Pt3Si (space group C2/m, monoclinic); r2SCAN; L* value 80; a* -1; yellowness (b*) 4; C* (CIELAB color) 5
Hf2Ni4AlSi3 (space group P-4m2, tetragonal); r2SCAN; unscreened Drude plasma frequency ħω_p 4.54 eV; lowest plasmon energy 18.97 eV; solar absorptance at zero transmittance 46 %; visible light transmission (VLT) through a 10 nm film 31 %; spectral width of the indefinite-permittivity range 0.00 eV; average interband ε₂ between 800 and 2500 nm 27
NiZn6 (space group Cmcm, orthorhombic); r2SCAN; interband contribution to ε2 at 3 eV 21; interband contribution to ε2 at 5 eV 4.3
manganese sesquioxide (space group P-1, triclinic); r2SCAN+U; avg. Bader charge (Mn) 1.81 e; avg. Bader charge (O) -1.21 e
Cs2PtPa3O12 (space group R-3m, rhombohedral); r2SCAN; dNN(Pt–O) 1.91 angstrom; dNN(Pa–O) 2.15 angstrom; dNN(Cs–O) 3.39 angstrom
CuPdCl6 (space group C2/m, monoclinic); r2SCAN+rVV10; E_form -0.64 eV atom⁻¹
Y8CSe3S4 (space group R-3m, rhombohedral); r2SCAN; E_form -2.00 eV atom⁻¹
Zr4Pt2O (space group I4/mmm, tetragonal); r2SCAN; E_form -1.46 eV atom⁻¹